Computed values

## Mn2FeSn (space group F-43m), (110) surface, 6.3 Å film
GGA-PBEsol results
density of states within about 0.2 eV of the Fermi energy: 1.029 states/eV per atom
spin polarization around the Fermi energy: 2.91 %
maximum local spin moment: 3.360 Bohr magnetons

## Ba3In2Ge2 (space group Immm, No. 71), (010) slab, t_film = 10.1 Å
r²SCAN results
density of states within about 0.2 eV of the Fermi energy: 0.625 states/eV per atom

## RhPt2Ni2Al5, (110)-cut slab, roughly 8 angstroms thick, using the ordered phase's crystallographic axes, outermost platinum atoms replaced by cobalt
r²SCAN results
density of states within about 0.2 eV of the Fermi energy: 0.368 states/eV per atom
spin polarization around the Fermi energy: 8.68 %
maximum local spin moment: 1.509 Bohr magnetons

## AgSn2Bi (space group P2_1/m, No. 11)
TASK results
density of states within about 0.2 eV of the Fermi energy: 0.394 states/eV per atom

## Zr4TaS10 (space group C2/m, No. 12), isolated sheet, 2 monolayers
rVV10 results
density of states within about 0.2 eV of the Fermi energy: 0.309 states/eV per atom

## SrAuCuSi2 (space group I-4m2)
HSE results
density of states within about 0.2 eV of the Fermi energy: 0.260 states/eV per atom

## SrPd2Ga (space group P6_3/mmc, No. 194)
SOGGA results
density of states within about 0.2 eV of the Fermi energy: 0.469 states/eV per atom

## marcasite-type NiSe2, (001) slab, t_film = 9.1 Å
r²SCAN results
density of states within about 0.2 eV of the Fermi energy: 0.712 states/eV per atom

## Hf2ZrC3 (space group I4/mmm, No. 139), (110) slab, t_film = 6.9 Å
LDA results
density of states within about 0.2 eV of the Fermi energy: 0.184 states/eV per atom

## LaY4Au5 (space group P4/mmm), (110) surface, 10.0 Å film
HISS results
remark: doubtful
density of states within about 0.2 eV of the Fermi energy: 0.728 states/eV per atom

## Mg7Sn (space group I4/mmm, No. 139), (100) slab, t_film = 8.9 Å
r²SCAN results
remark: doubtful
density of states within about 0.2 eV of the Fermi energy: 0.404 states/eV per atom

## CaSc4Ga5 (space group P4/mmm), (110) surface, 9.5 Å film
r²SCAN results
density of states within about 0.2 eV of the Fermi energy: 0.553 states/eV per atom

## La4AuBr5 (space group C2/m, No. 12)
vdW-DF2 results
density of states within about 0.2 eV of the Fermi energy: 0.623 states/eV per atom

## Pu2Rh2In (space group P4/mbm), (100) surface, 11.1 Å film
r²SCAN results
density of states within about 0.2 eV of the Fermi energy: 1.212 states/eV per atom
spin polarization around the Fermi energy: 57.64 %
maximum local spin moment: 4.899 Bohr magnetons

## WAl, (001)-cut slab, film thickness ~11 Å
HSE results
density of states within about 0.2 eV of the Fermi energy: 0.416 states/eV per atom

## Pt4Cu3 (space group I4/mmm, No. 139), (100) slab, t_film = 6.8 Å
TM results
density of states within about 0.2 eV of the Fermi energy: 0.826 states/eV per atom